Calculations on Li/P co-doped rocksalt GaN with 8.33% Li and 8.33% P on the cation sites (stress-free, Ga40Li4P4N48 SQS supercell, one configuration) with DFT-PBEsol (remark: not checked against measurements) yield a unit-cell dimension a of 4.244 Å. Calculations on interstitial P in cristobalite-like GeSe2 in I-42d with r2SCAN+rVV10 with HSE06 band edges (remark: a lower state may be missing; the guest may have taken a host atom's site) yield a ZPL position for electron capture by a center of charge +1 of 1.21 eV, a Franck-Condon shift dFC for capture of an electron by a center of charge +1 of 0.75 eV, a mean phonon energy ħω for electron capture at q = +1 of 17 meV and a classical energy barrier to non-radiative electron capture by the defect in charge state +1 of 0.07 eV. Calculations on the H-abstraction step Mo((CH3)3CN)2(N(CH3)2)2* → Mo((CH3)3CN)2(CH3NCH2)(N(CH3)2)* + H* on Mo(110) with a CO precoverage of 4.6 per nm² (surface cell area 1.75 nm²) with harmonic transition-state theory on r2SCAN+rVV10//rev-vdW-DF2 (remark: the same calculation in rev-vdW-DF2 missed its lab check on clean surfaces' barriers; any barrier to entering the layer is left out; may be too fast, as any rise to the separated fragments isn't counted) yield a log₁₀ of the reaction probability per gas-surface collision at 300 °C, without blocking by the layer of 0.0. With HSE06//r2SCAN+rVV10, we obtain for HBr-covered Si(111)-(2×2) adatom–rest-atom reconstruction (7.8 HBr per nm², starting from the bare surface) (1.53 nm² surface cell) (remark: a rebuilt layer, which a real surface needn't reach; r2SCAN+rVV10 missed its lab check on level shifts) a highest occupied energy level in the top half of the slab with respect to vacuum of -6.04 eV and an E_CBM − E_vac for the slab's top half of -4.26 eV.